{"compound": "KAlS₂", "space_group": "I4̄2d", "method": "rev-vdW-DF2", "Hill shear modulus [GPa]": 13.07, "Hill-averaged Young's modulus [GPa]": 34.84, "elastic modulus C11 [GPa]": 86.53, "elastic modulus C12 [GPa]": 27.74, "elastic modulus C13 [GPa]": 24.33}
{"compound": "TiRu₂Pt₂Al₃", "space_group": "P4mm", "method": "MACE-MPA-0 (machine-learned potential)", "Hill shear modulus [GPa]": 74.21, "Hill-averaged Young's modulus [GPa]": 198.4, "elastic modulus C11 [GPa]": 256.6, "elastic modulus C12 [GPa]": 168.9, "elastic modulus C13 [GPa]": 168.1, "elastic modulus C33 [GPa]": 302.7}
{"compound": "BaLaPd₆Au₄", "space_group": "Immm", "method": "MACE-MPA-0 (machine-learned potential)", "Hill shear modulus [GPa]": 40.59, "Hill-averaged Young's modulus [GPa]": 107.5, "Poisson's ratio νH in the Hill approximation": 0.324, "polycrystalline P-wave velocity [km s⁻¹]": 3.694, "speed of sound (shear waves, polycrystal) [km s⁻¹]": 1.884, "Debye temperature (elastic) [K]": 229.2}
{"compound": "Rb2SnHg2Te4", "space_group": "C2/m", "method": "GGA-PBEsol", "Hill shear modulus [GPa]": 11.14, "Hill-averaged Young's modulus [GPa]": 28.42, "Poisson's ratio νH in the Hill approximation": 0.275, "polycrystalline P-wave velocity [km s⁻¹]": 2.383, "speed of sound (shear waves, polycrystal) [km s⁻¹]": 1.327}
{"compound": "PtNi₃Ge₂Si₂", "space_group": "Amm2", "method": "SevenNet-0 (machine-learned potential)", "Hill shear modulus [GPa]": 26.14, "Hill-averaged Young's modulus [GPa]": 74.35, "Poisson's ratio νH in the Hill approximation": 0.422, "polycrystalline P-wave velocity [km s⁻¹]": 4.657, "speed of sound (shear waves, polycrystal) [km s⁻¹]": 1.710, "Debye temperature (elastic) [K]": 244.0}
{"compound": "AgCuAl6", "space_group": "P4/mmm", "method": "EAM (force field)", "Hill shear modulus [GPa]": 35.07, "Hill-averaged Young's modulus [GPa]": 94.54, "elastic modulus C11 [GPa]": 152.0, "elastic modulus C12 [GPa]": 69.92, "elastic modulus C13 [GPa]": 86.94, "elastic modulus C33 [GPa]": 140.8}
{"compound": "YNi₂Zn₃", "space_group": "P6/mmm", "method": "SevenNet-l3i5 (machine-learned potential)", "Hill shear modulus [GPa]": 44.71, "Hill-averaged Young's modulus [GPa]": 119.7, "elastic modulus C11 [GPa]": 165.7, "elastic modulus C12 [GPa]": 88.23, "elastic modulus C13 [GPa]": 102.5, "elastic modulus C33 [GPa]": 205.8}
{"compound": "YIrCoO₆", "space_group": "P312", "method": "MACE-MPA-0 (machine-learned potential)", "remark": "not the ground state", "Hill shear modulus [GPa]": 49.68, "Hill-averaged Young's modulus [GPa]": 132.9, "elastic modulus C11 [GPa]": 222.9, "elastic modulus C12 [GPa]": 116.4, "elastic modulus C13 [GPa]": 104.5, "elastic modulus C33 [GPa]": 156.0}
{"compound": "YInOSe2", "space_group": "P4/nmm", "method": "GGA-PBEsol", "Hill shear modulus [GPa]": 33.19, "Hill-averaged Young's modulus [GPa]": 87.08, "Poisson's ratio νH in the Hill approximation": 0.312, "polycrystalline P-wave velocity [km s⁻¹]": 4.478, "speed of sound (shear waves, polycrystal) [km s⁻¹]": 2.341}
{"compound": "Na3Ba3P2Sb", "space_group": "P-62m", "method": "PET-OMat-S (machine-learned potential)", "Hill shear modulus [GPa]": 20.96, "Hill-averaged Young's modulus [GPa]": 51.09, "elastic modulus C11 [GPa]": 51.87, "elastic modulus C12 [GPa]": 14.62, "elastic modulus C13 [GPa]": 19.00, "elastic modulus C33 [GPa]": 66.45}
{"compound": "BaZn₄La", "space_group": "F4̄3m", "method": "PET-OMat-S (machine-learned potential)", "Hill shear modulus [GPa]": 15.86, "Hill-averaged Young's modulus [GPa]": 41.85, "elastic modulus C11 [GPa]": 64.80, "elastic modulus C12 [GPa]": 25.61, "elastic modulus C44 [GPa]": 13.76, "Poisson's ratio νH in the Hill approximation": 0.320}
{"compound": "La₂BiAs", "space_group": "R3̄m", "method": "PET-OMAD-S (machine-learned potential)", "Hill shear modulus [GPa]": 15.71, "Hill-averaged Young's modulus [GPa]": 42.80, "elastic modulus C11 [GPa]": 72.45, "elastic modulus C12 [GPa]": 34.08, "elastic modulus C13 [GPa]": 47.76, "elastic modulus C33 [GPa]": 61.50}
{"compound": "ScTiPt₄Al₂", "space_group": "P4/mmm", "method": "MACE-MPA-0 (machine-learned potential)", "remark": "doubtful: it relaxed to a cell whose proportions differ from the given one's by over 8%", "Hill shear modulus [GPa]": 46.08, "Hill-averaged Young's modulus [GPa]": 127.2, "elastic modulus C11 [GPa]": 222.8, "elastic modulus C12 [GPa]": 127.5, "elastic modulus C13 [GPa]": 166.6, "elastic modulus C33 [GPa]": 247.5}
{"compound": "CaMg₂Sb₂", "space_group": "P3̄m1", "method": "PET-OMAD-S (machine-learned potential)", "Hill shear modulus [GPa]": 26.56, "Hill-averaged Young's modulus [GPa]": 65.18, "elastic modulus C11 [GPa]": 78.44, "elastic modulus C12 [GPa]": 27.06, "elastic modulus C13 [GPa]": 21.19, "elastic modulus C33 [GPa]": 65.09}
{"compound": "Pb3SnO", "space_group": "Pm-3m", "method": "MACE-MPA-0 (machine-learned potential)", "Hill shear modulus [GPa]": 17.32, "Hill-averaged Young's modulus [GPa]": 47.68, "elastic modulus C11 [GPa]": 98.31, "elastic modulus C12 [GPa]": 47.20, "elastic modulus C44 [GPa]": 13.29, "Poisson's ratio νH in the Hill approximation": 0.376}
{"compound": "CsPS₂", "space_group": "R3̄m", "method": "MACE-MPA-0 (machine-learned potential)", "Hill shear modulus [GPa]": 25.89, "Hill-averaged Young's modulus [GPa]": 63.01, "elastic modulus C11 [GPa]": 78.82, "elastic modulus C12 [GPa]": 18.67, "elastic modulus C13 [GPa]": 16.20, "elastic modulus C33 [GPa]": 74.15}